Simulation summary

Calculations on KBO2 in No. 12 with DFT-PBEsol yield a K–neighbour distance averaged over the 2 closest atoms of 2.752 Å.